Compound, Space group, Method, E_form [eV atom⁻¹]
Y3H3I2ClBr3, #8, r2SCAN+D3(BJ), -1.84